ZnF₂(110), reaction Zn(acnac)* + F* + Hacnac(g) → Zn(acnac)2* + HF(g) (acnac = 4-iminopent-2-en-2-olate) at a top Zn atom (originally bonded to 5 F), 1.65 nm² cell | RPBE//r2SCAN+rVV10 (remark: not checked against measurements; a state may be metastable) | energy change on ligand uptake 1.88 eV
Ir(CH₂CHCH₂)₃ adsorbed on Ir(211) with an O precoverage of 7.7 nm⁻², 1.82 nm² cell | rev-vdW-DF2 (remark: this method missed its lab check on clean surfaces; it binds differently on the clean surface) | coverage-induced change in adsorption energy from the clean surface (positive if weaker) 3.37 eV
tetragonal zirconium dioxide, lanthanum on the zirconium site | DD-RSH-CAM (remark: less sure for a partly filled d or f shell; this method missed its lab check) | ε(+1/-1) − E_v 2.12 eV | E_c − ε(+1/-1) 4.52 eV
bixbyite In2O3 (space group Ia-3), Cd on In's site, C2-symmetric In site, charge -1, no free-carrier scattering, 1e20 defects/cm³ | PBEsol (partly with r2SCAN force constants) + T-matrix and Boltzmann transport (remark: the same calculation in r2SCAN missed its lab check on dopants that give free carriers; the defect's scattering is probably a little low) | LTC at 300 K with a 20 nm boundary MFP 3.50 W/mK | LTC at 300 K with a 100 nm boundary MFP 5.85 W/mK | LTC at 300 K with a 1000 nm boundary MFP 9.85 W/mK
cubic SrTiO3 (Pm-3m) with Hf on 6.25% of the Ti sites (1.0×10²¹ cm⁻³), periodic array of neutral dopants, at the undoped r2SCAN lattice, no spin-orbit coupling | TASK on r2SCAN geometries (remark: not checked against measurements; forms that distort the whole host were lower) | electron–dopant scattering potential (rms matrix element × cell volume) for states 0.80 Å⁻¹ apart and 0.09 eV from the band edge 76 eV Å³
amorphous In-Ga-Zn oxide (In:Ga:Zn = 3:1:2), H atom (neighbours In at 1.96 Å (which has 5 O), In at 2.25 Å (5 O), In at 2.37 Å (5 O); nearest O at 2.64 and 2.67 Å) at an O vacancy holding two H (charge +2; as one H on metal and a hydroxyl; the missing O was bonded to 4 In; nearest metals In at 2.1 Å, In at 2.3 Å, In at 2.3 Å, In at 2.6 Å and Ga at 3.5 Å) | HSE06 on r2SCAN geometries (remark: such values missed their lab check, which had only other elements; a learned potential made the glass) | ²H C_Q 0.028 MHz | asymmetry parameter of the nuclear quadrupole interaction 0.25
a bilayer of GaSe-type Ga2SSe (Se-Ga-Ga-S from the bottom) on PtSe2 in AbC CbbC stacking, sites lettered from the bottom, anions in capitals, strained to a common lattice | DFT (LDA) (remark: not checked against measurements) | energy relative to AbC AccA stacking 73.18 meV per unit cell | interlayer distance between facing atomic planes 3.750 Å | potential step (top vacuum minus bottom vacuum) -139.4 mV
silicon carbide (SiC) (space group P6₃mc), N on the Si sublattice at the C-terminated core of the Frank partial dislocation of vacancy character, 4H polytype, Burgers vector 1/4[0001], line along ⟨11-20⟩, fault plane (0001), lowest core structure found, one defect per 12.3 Å of line | DFT-r2SCAN (remark: this method missed its lab check in Si; the clean core has a lower form, which was corrected for) | segregation energy to the dislocation for charge state +1, sign chosen so that positive means attraction 3.92 eV | segregation energy to the dislocation for charge state 0, sign chosen so that positive means attraction 3.97 eV | segregation energy to the dislocation for charge state -1, sign chosen so that positive means attraction 4.13 eV